crystal	space group	functional	remark	result
Co2 Sb1 Te1	P6̄m2	r2SCAN meta-GGA	the crystal is unstable	negative of the reaction energy (−ΔEr) with solid S 1.48 eV per S atom
FePt2Cu	P4/mmm	r2SCAN meta-GGA	-	negative of the reaction energy (−ΔEr) with solid S 0.78 eV per S atom; mass of S taken up in step 1 relative to initial sample mass 25.2 %
Pd2 Si1	P6̄2m	r2SCAN meta-GGA	-	negative of the reaction energy (−ΔEr) with solid S 0.53 eV per S atom; mass of S taken up in step 1 relative to initial sample mass 53.2 %